Computed values

| crystal | symmetry | method | remark | formation energy per atom [eV/atom] | measured |
|---|---|---|---|---|---|
| Mg3La2Co2 | C2/m | MACE-MPA-0 (machine-learned potential) | - | -0.07 | - |
| CoRu3Cu3 | Imm2 | PET-OMat-S (machine-learned potential) | - | 0.25 | - |
| Zr3C2N | P-3m1 | r2SCAN meta-GGA | - | -1.41 | - |
| Rb2MgCrH6 | P-3m1 | r2SCAN meta-GGA | - | -0.25 | - |
| HgBi2 | P-3m1 | PET-MAD-S 1.6 (machine-learned potential) | - | 0.03 | - |
| Ge3As2P | C2/m | rev-vdW-DF2 | - | -0.02 | - |
| Os3Pd4 | C2/m | BEEF-vdW | - | 0.21 | - |
| Ta4MoWCo10 | Fmmm | MS-B86bl | - | -0.11 | - |
| RhAu4 | I4/m | GGA-PBEsol | - | 0.10 | - |
| L1₂-ordered Pt3Ag | - | SOGGA | doubtful: it includes the strain energy of another functional's geometry | 0.04 | - |
| InAs | P42/mnm | r2SCAN meta-GGA | - | -0.32 | InAs (F-43m): formation enthalpy = -58.6 kJ/mol (298 K) |
| MoPtPdNi | P4mm | GGA-PBEsol | - | -0.16 | - |